DFT results

[HSE06] ZrPdSi [Pnma], gallium incorporated on the silicon sublattice (GaSi), 1 of 8 replaced: calculated gap between the highest occupied and lowest unoccupied levels = 0.000 eV
[HSE06] antiperovskite Ba3SnO [Pm-3m], lanthanum incorporated on the barium sublattice (LaBa), with 16.7% lanthanum: calculated gap between the highest occupied and lowest unoccupied levels = 0.000 eV
[N12] Ta3Al2C [P4132], S substituting for C, 1 in 4: calculated gap between the highest occupied and lowest unoccupied levels = 0.000 eV
[r²SCAN-L] In8P5Sb3 [P1], tellurium incorporated on the antimony sublattice (TeSb) (site 1 of 3), 1 of 6 replaced: calculated gap between the highest occupied and lowest unoccupied levels = 0.000 eV
[PBE0] ZrTi3C2Se2 [P3m1]: calculated gap between the highest occupied and lowest unoccupied levels = 0.000 eV
[HSE06] Ga7AlP2Sb6 [R3m], Sn substituting for Ga (site 1 of 7), 3.57% Sn: calculated gap between the highest occupied and lowest unoccupied levels = 0.000 eV
[GFN1-xTB (tight binding)] Ge7Si5 [Pm], neutral Ge vacancy (site 6 of 7), 24-atom cell: calculated gap between the highest occupied and lowest unoccupied levels = 0.000 eV
[HSE06] BaAgBi [P63/mmc], La substituting for Ba, 1 in 8: calculated gap between the highest occupied and lowest unoccupied levels = 0.000 eV
[PBEsol] B20 RuGe [P213], cadmium incorporated on the ruthenium sublattice (CdRu), 1 of 16 replaced: calculated gap between the highest occupied and lowest unoccupied levels = 0.000 eV
[HSE06] Hg2Zn2S3Te [Pm], Al substituting for Zn (site 2 of 4), 1 in 8: calculated gap between the highest occupied and lowest unoccupied levels = 0.000 eV
[r²SCAN+D3(BJ)] Zr2S3Te [C2/m]: calculated gap between the highest occupied and lowest unoccupied levels = 0.148 eV
[LDA] Mo4SSe4Te3 [Cm], neutral sulfur-on-molybdenum antisite (SMo) (next to 2 Se and 4 Te), 24-atom simulation cell: calculated gap between the highest occupied and lowest unoccupied levels = 0.000 eV
[revTPSS] GeSi11 [Fmm2], neutral silicon-site vacancy (VSi) (site 8 of 8), 36-atom simulation cell: calculated gap between the highest occupied and lowest unoccupied levels = 0.000 eV
[PBEsol] Ag2ZnSnS4 [I-42m], Ru substituting for Ag, 1 in 10: calculated gap between the highest occupied and lowest unoccupied levels = 0.000 eV
[TM] CsRbCdHgSb2 [P3m1]: calculated gap between the highest occupied and lowest unoccupied levels = 0.000 eV
[HSE06] Hg6ZnSe3Te4 [Cm], neutral selenium-on-mercury antisite (SeHg) (site 5 of 6), 42-atom simulation cell: calculated gap between the highest occupied and lowest unoccupied levels = 0.120 eV
[B3PW91] HfWO5 [Cc], niobium incorporated on the tungsten sublattice (NbW), 1 of 4 replaced: calculated gap between the highest occupied and lowest unoccupied levels = 2.055 eV, net spin magnetic moment per cell = 1 Bohr magnetons, maximum local spin moment = 0.656 Bohr magnetons
[PBEsol] BaCoSO [P21/m]: calculated gap between the highest occupied and lowest unoccupied levels = 0.041 eV
[r²SCAN0] thortveitite-type Sc2Ge2O7, lithium incorporated on the germanium sublattice (LiGe), with 25% lithium: calculated gap between the highest occupied and lowest unoccupied levels = 3.124 eV, net spin magnetic moment per cell = 3 Bohr magnetons, maximum local spin moment = 0.720 Bohr magnetons
[PBEsol+D3(BJ)] InGa3As4 [Pm]: calculated gap between the highest occupied and lowest unoccupied levels = 0.019 eV
[r²SCAN+D3(BJ)] W3MoS4Se2Te2 [P3m1], P substituting for S (site 4 of 4), 1 in 16: calculated gap between the highest occupied and lowest unoccupied levels = 0.000 eV
[LDA] Ge13Si3 [R3m], aluminum incorporated on the germanium sublattice (AlGe) (site 9 of 13), 1 of 39 replaced: calculated gap between the highest occupied and lowest unoccupied levels = 0.000 eV
[MS-PBEl] CuSn2As3 [Cc]: calculated gap between the highest occupied and lowest unoccupied levels = 0.000 eV
[HSE06] Hg4ZnSe5 [I-4m2], silver incorporated on the zinc sublattice (AgZn), 1 of 5 replaced: calculated gap between the highest occupied and lowest unoccupied levels = 0.000 eV